First-principles data

a free-standing (001) film of 3 cation layers cut from polar orthorhombic (Pca21) Hf0.5Zr0.5O2 (polar axis c, Hf and Zr in alternate planes, with 1 × (OH⁻ added on the positive face and H⁺ added on the negative face) per 26 Å² cell) was studied in HSE06 on r2SCAN+rVV10 geometries (remark: not checked against measurements; sensitive to the arrangement of H), where its vacuum level of the positively polarized surface relative to the negatively polarized surface equals -0.31 eV and its ionisation energy minus that of the adsorbate-free film (taken from the bulk valence band edge, mean of both sides) equals -0.44 eV.
a slab model of the orthorhombic Pca21 ZrO₂ (101) surface (free-standing, 8 cation layers) (unpassivated film, in-plane lattice biaxially strained by +1.5%, c is the polar axis) was studied in PBEsol on r2SCAN+rVV10 geometries (remark: not checked against measurements; it may have no barrier to the lower form; only metastable), where its vacuum level of the positively polarized surface relative to the negatively polarized surface equals -1.17 eV.
Within r2SCAN+rVV10, a slab model of the orthorhombic Pca21 HfO₂ (111) surface (free-standing, 5 cation layers) (polarized along c, with NH₂⁻ and H⁺ bound to the positive and negative surfaces respectively, each at a coverage of 1 per 45 Å²) (remark: not checked against measurements; sensitive to the arrangement of H) is found to have a vacuum level of the positively polarized surface relative to the negatively polarized surface of 0.15 eV and an ionisation energy minus that of the adsorbate-free film (taken from the bulk valence band edge, mean of both sides) of -0.81 eV.